Calculated properties

Sr4PdCuZn2 in P-6m2, no. 187 | HSE | calculated bandgap energy 0.0 eV
Ga5Sb2AsSe3 in Pmm2 | r²SCAN | calculated bandgap energy 0.6 eV
VMo3 in Fm-3m, at 5 GPa | r²SCAN | calculated bandgap energy 0.0 eV
Pb2Ca2SbBiSe in I4mm, no. 107 | HSE | calculated bandgap energy 0.8 eV
V2SSe3 in Pmn21, no. 31 | r²SCAN | calculated bandgap energy 0.0 eV
CaSc2O4 (calcium scandate) in Pnma, no. 62, shear strain of +3.6% between the [100] and [010] directions | HSE | calculated bandgap energy 5.2 eV
Cs2PdHgBr6 in I4/mmm, no. 139 | r²SCAN | calculated bandgap energy 1.1 eV
CsCuSe in P63/mmc, no. 194, at the lattice parameters of TlCuSe | WC | calculated bandgap energy 0.8 eV
Hf5In11 in P4mm, no. 99 | r²SCAN | calculated bandgap energy 0.0 eV
C23H12F3NO6Se4 in P-1, no. 2 | optB88-vdW | calculated bandgap energy 1.0 eV
Zr5B4 in R-3m | DFT-LDA | calculated bandgap energy 0.0 eV
cubic double perovskite strontium zinc tungstate | r²SCAN+rVV10 | calculated bandgap energy 3.1 eV